First-principles data

Formula; System; Functional; Remark; ¹⁷O quadrupolar coupling constant C_Q [MHz]
underdense amorphous InGaZnO4 of density 5.53 g/cm³; "O atom (bonded to 1 In and 3 Zn; 3.67 Å from the defect) at interstitial H (charge -1; as a hydroxyl; nearest metals In at 2.5 Å, Ga at 2.5 Å, Ga at 2.6 Å, Zn at 2.6 Å and In at 3.1 Å)"; LAK on r²SCAN geometries; "such values missed their lab check; a learned potential made the glass; metals trap two of the electrons, and in HSE06 such forms are almost never as stable as charge +1; includes a lasting rearrangement of the glass"; 2.47